Calculated properties

Sr2Zn3NiSi4N2 (space group C222)
functional: rVV10
remark: doubtful: it includes the strain energy of another functional's geometry
ΔE$_{mix}$ vs. I4/mmm SrNi$_2$Si$_2$N and I4/mmm SrZn$_2$Si$_2$N: -6.953 meV/atom